| crystal | system | method | remark | result |
|---|---|---|---|---|
| reaction Ru(tmm)* → Ru* + tmm* on Ru(10-11) | tmm: trimethylenemethane | optB88-vdW//rev-vdW-DF2 | the same calculation in rev-vdW-DF2 missed its lab check; an earlier saddle may be higher | transition-state energy relative to the adsorbed reactant 0.25 eV |
| dissociation of adsorbed SiClN(CH3)2 into adsorbed N(CH3)2 and SiCl on the Si-terminated NbSi2(10-12) surface | - | rev-vdW-DF2 | this method missed its lab check | transition-state energy relative to the adsorbed reactant 0.42 eV |
| loss of one H atom from adsorbed CH3C(CH3)N to the Al/Ni-terminated NiAl(110) surface, leaving CH3C(CH2)N* and H* | - | optB88-vdW//rev-vdW-DF2 | the same calculation in rev-vdW-DF2 missed its lab check | transition-state energy relative to the adsorbed reactant 1.03 eV |
| dissociation of adsorbed Al(C2H5)3Cl into adsorbed Al(C2H5)2Cl and C2H5 on the Al-terminated Al3Ta(110) surface | - | r²SCAN+rVV10//rev-vdW-DF2 | the same calculation in rev-vdW-DF2 missed its lab check; only an estimate, as no saddle converged | transition-state energy relative to the adsorbed reactant 0.53 eV |
| the reaction CH3NHCH* → CH3NHC* + H* on Ni-terminated δ-Ni2Si(100) (axes b < a < c) | - | r²SCAN+rVV10//rev-vdW-DF2 | the same calculation in rev-vdW-DF2 missed its lab check | transition-state energy relative to the adsorbed reactant 0.78 eV |
| the reaction SiH3* → SiH2* + H* on Mo(111) | - | r²SCAN+rVV10//rev-vdW-DF2 | the same calculation in rev-vdW-DF2 missed its lab check | transition-state energy relative to the adsorbed reactant 0.26 eV |
| surface reaction Rh(C2H4)2(a) → Rh(C2H4)(a) + C2H4(a) on Si-terminated MnP-structured RhSi(011) (axes b < a < c) | - | optB88-vdW//rev-vdW-DF2 | the same calculation in rev-vdW-DF2 missed its lab check | transition-state energy relative to the adsorbed reactant 0.90 eV |
| loss of one H atom from adsorbed Ti(CH3) to the N/Ti-terminated TiN(100) surface, leaving Ti(CH2)* and H* | - | RPBE//rev-vdW-DF2 | the program warned about an electronic state; the barrier may be too low, as DFT didn't follow the whole path; the top lies below the separated reactants or products | transition-state energy relative to the adsorbed reactant 0.64 eV |
| the reaction CH3NH2* → CH3NH* + H* on Cu(111) | - | rev-vdW-DF2 | this method missed its lab check | transition-state energy relative to the adsorbed reactant 1.59 eV; apparent activation barrier, referenced to the gas-phase reactant 0.76 eV |
| reaction Rh(C2H4)2(Cp)* → Rh(cyclo[CCHCHCHCH])(C2H4)2* + H* on Rh(111) precovered with 5.1 O per nm² | 1.57 nm² cell | optB88-vdW//rev-vdW-DF2 | the same calculation in rev-vdW-DF2 missed its lab check on clean surfaces' barriers | transition-state energy relative to the adsorbed reactant 0.52 eV; change in apparent activation energy relative to the clean surface, both measured from the gas phase -0.19 eV |
| MoO(OH)Cl(ad) → Mo(OH)Cl(ad) + O(ad) on β-Mo2N(001) (Mo/N-terminated) | - | r²SCAN+rVV10//rev-vdW-DF2 | the same calculation in rev-vdW-DF2 missed its lab check | transition-state energy relative to the adsorbed reactant 1.33 eV |
| reaction Co(acac)3* → Co(acac)2* + acac* on Si-terminated CoSi2(111) | acac: acetylacetonate | rev-vdW-DF2 | this method missed its lab check; DFT didn't follow the whole path | transition-state energy relative to the adsorbed reactant 0.71 eV; apparent activation barrier, referenced to the gas-phase reactant -0.22 eV |